{"compound": "ordered Cs0.5K1.5NaSb", "space_group": "P3m1", "method": "r2SCAN+rVV10", "Vzz at the Cs nucleus [×10²¹ V/m²]": -4.01, "electric field gradient asymmetry η at the cesium nucleus": 0.00, "absolute value of eQV_zz/h at the cesium nucleus [MHz]": 0.332, "highest zero-field quadrupole resonance frequency of the Cs nuclei [MHz]": 0.071}
{"compound": "Na1.5Li1.5AlF6 garnet", "method": "DFT (r2SCAN)", "Vzz at the F nucleus [×10²¹ V/m²]": 6.01, "electric field gradient asymmetry η at the fluorine nucleus": 0.13}
{"compound": "ZnGaPS", "space_group": "R3m", "method": "DFT (r2SCAN)", "Vzz at the Zn nucleus [×10²¹ V/m²]": -3.59, "electric field gradient asymmetry η at the zinc nucleus": 0.00, "absolute value of eQV_zz/h at the zinc nucleus [MHz]": 10.6, "highest zero-field quadrupole resonance frequency of the Zn nuclei [MHz]": 3.18, "Vzz at the Ga nucleus [×10²¹ V/m²]": 6.48, "electric field gradient asymmetry η at the gallium nucleus": 0.00}
{"compound": "LaY12In3", "space_group": "P4/mmm", "method": "DFT (r2SCAN)", "Vzz at the La nucleus [×10²¹ V/m²]": 5.30, "electric field gradient asymmetry η at the lanthanum nucleus": 0.00, "absolute value of eQV_zz/h at the lanthanum nucleus [MHz]": 26.4, "highest zero-field quadrupole resonance frequency of the La nuclei [MHz]": 5.65}